SrCaCu2O4 (space group #139); PBEsol+DMFT; largest lasting moment of a d shell in the paramagnet 0.206 μB; largest instantaneous moment of a d shell 0.778 μB; mass enhancement of the quasiparticles 1.873
Hg4Mg2SeTe5 (space group #8); r2SCAN; electron effective mass 0.04 m_e